First-principles data

1. ordered Cd$_{0.2}$Zn$_{0.8}$S$_{0.8}$Se$_{0.2}$ in R3m, No. 160: TASK average electron effective mass 0.23 mₑ
2. YGe$_{2}$TaO$_{8}$ in I-4m2, No. 119: r2SCAN meta-GGA min. optical phonon freq. at Γ (imag. as negative) 90.50 cm⁻¹, κ$_{l}$,avg (300 K) 9.765 W m⁻¹ K⁻¹, lattice contribution to the thermal conductivity normal to the c axis at 300 K 9.194 W m⁻¹ K⁻¹, lattice thermal conductivity in the c direction at 300 K 10.91 W m⁻¹ K⁻¹, Tr(κ$_{L}$)/3 at 300 K with zero isotopic mass variance 9.808 W m⁻¹ K⁻¹
3. P$_{2}$Se in P2$_{1}$/m, No. 11, +1.5% equibiaxial strain in (001): revM11 computed smallest valence-to-conduction band gap at the same k-point 4.515 eV
4. ordered In$_{0.25}$Ga$_{0.5}$Al$_{0.25}$P in Cm, No. 8: r2SCAN meta-GGA ε(0) 11.3